Computed values

With HSE06 hybrid DFT, we obtain for BaBeSiO4 (space group Cm) a calculated least direct gap of 6.38 eV.